Computed values

Compound & Space group & Case & Theory & Remark & Result \\
\hline
ZrTiAs$_{2}$(11$\bar{2}$0) & P6$_{3}$mc & film thickness 5.5 Å & r²SCAN & - & mean density of states in a window of roughly ±0.2 eV centred on E$_{F}$ 0.506 states/eV per atom \\
Sc3Ir2Cu & P4/mmm & - & DFT-LDA & - & mean density of states in a window of roughly ±0.2 eV centred on E$_{F}$ 0.460 states/eV per atom \\
Y4AgAl3 & P4/mmm & (110) surface, 7.5 Å film & r²SCAN & - & mean density of states in a window of roughly ±0.2 eV centred on E$_{F}$ 0.936 states/eV per atom \\
Ba2Au2Sn & Immm & (010) surface, 9.6 Å film & r²SCAN & doubtful & mean density of states in a window of roughly ±0.2 eV centred on E$_{F}$ 0.312 states/eV per atom \\
ZrTiPd2 & - & (110) film, about 13 Å thick (on the ordered crystal's own axes), with Ni for the outermost Pd & GGA-PBEsol & - & mean density of states in a window of roughly ±0.2 eV centred on E$_{F}$ 1.002 states/eV per atom \\
MgIr$_{4}$ & - & (110) film, approximately 13 Å thick, {210} in cubic notation, with ruthenium replacing the outermost iridium & r²SCAN & - & mean density of states in a window of roughly ±0.2 eV centred on E$_{F}$ 0.985 states/eV per atom \\
BaGa2Al4 & Cmmm & (110) surface, 8.6 Å film & MGGAC & doubtful & mean density of states in a window of roughly ±0.2 eV centred on E$_{F}$ 0.304 states/eV per atom \\
Hf$_{2}$ZrNbN$_{4}$(100) & I$\bar{4}$m2 & film thickness 11.2 Å & GGA-PBEsol & - & mean density of states in a window of roughly ±0.2 eV centred on E$_{F}$ 0.348 states/eV per atom \\
Sc$_{2}$TiZn$_{6}$(10$\bar{1}$0) & P6/mmm & film thickness 19.2 Å & r²SCAN & - & mean density of states in a window of roughly ±0.2 eV centred on E$_{F}$ 0.585 states/eV per atom; spin polarisation in the vicinity of the Fermi level 2.04 %; max. atomic spin moment m$_{s}$ 0.985 μB \\
HfNb2N & P4/nmm & (100) surface, 6.5 Å film & GGA-PBEsol & - & mean density of states in a window of roughly ±0.2 eV centred on E$_{F}$ 0.912 states/eV per atom \\
La$_{3}$FeAl$_{3}$Si$_{2}$(10$\bar{1}$0) & P$\bar{6}$2m & film thickness 12.2 Å & r²SCAN & - & mean density of states in a window of roughly ±0.2 eV centred on E$_{F}$ 0.324 states/eV per atom \\
LuPtAl(010) & Pnma & film thickness 8.7 Å & GGA-PBEsol & - & mean density of states in a window of roughly ±0.2 eV centred on E$_{F}$ 0.582 states/eV per atom \\
TaZn$_{8}$(110) & I4/mmm & film thickness 11.6 Å & HSE & - & mean density of states in a window of roughly ±0.2 eV centred on E$_{F}$ 0.279 states/eV per atom \\
TbPo & Fm-3m & - & HISS & - & mean density of states in a window of roughly ±0.2 eV centred on E$_{F}$ 0.542 states/eV per atom; spin polarisation in the vicinity of the Fermi level 16.83 %; max. atomic spin moment m$_{s}$ 6.147 μB \\
Hf$_{3}$NbCN$_{2}$(100) & I4mm & film thickness 6.7 Å & GGA-PBEsol & - & mean density of states in a window of roughly ±0.2 eV centred on E$_{F}$ 0.466 states/eV per atom \\
Pd3Ag2Sn & Cmmm & (010) surface, 12.3 Å film & vdW-DF & - & mean density of states in a window of roughly ±0.2 eV centred on E$_{F}$ 0.257 states/eV per atom \\
CuAl8 & - & (100) film, about 8 Å thick ({110} on the underlying cubic axes), with Ti for the outermost Al & GGA-PBEsol & - & mean density of states in a window of roughly ±0.2 eV centred on E$_{F}$ 0.931 states/eV per atom \\
1T-PdSe$_{2}$(11$\bar{2}$0) & P$\bar{3}$m1 & film thickness 7.5 Å & r2SCAN+rVV10 & - & mean density of states in a window of roughly ±0.2 eV centred on E$_{F}$ 0.438 states/eV per atom \\
YZrAs(100) & I4/mmm & film thickness 8.1 Å & HISS & - & mean density of states in a window of roughly ±0.2 eV centred on E$_{F}$ 0.671 states/eV per atom \\
Ta2NbP3 & - & (10-10) film, about 10 Å thick ({11-20} on the underlying hexagonal axes), with W for the outermost Ta & GGA-PBEsol & - & mean density of states in a window of roughly ±0.2 eV centred on E$_{F}$ 0.622 states/eV per atom \\
Ta(0001) & P6$_{3}$/mmc & film thickness 13.7 Å & rev-vdW-DF2 & - & mean density of states in a window of roughly ±0.2 eV centred on E$_{F}$ 1.057 states/eV per atom \\
AuZn4Ga & P4/mmm & (110) surface, 9.7 Å film & r2SCAN+SOC & doubtful & mean density of states in a window of roughly ±0.2 eV centred on E$_{F}$ 0.255 states/eV per atom \\
TiWNi$_{2}$Si$_{2}$(010) & P2$_{1}$/m & film thickness 3.6 Å & HISS & - & mean density of states in a window of roughly ±0.2 eV centred on E$_{F}$ 0.355 states/eV per atom \\
Co$_{4}$PdNi & P$\bar{6}$m2 & - & WC & - & mean density of states in a window of roughly ±0.2 eV centred on E$_{F}$ 0.793 states/eV per atom; spin polarisation in the vicinity of the Fermi level -59.82 %; max. atomic spin moment m$_{s}$ 1.713 μB \\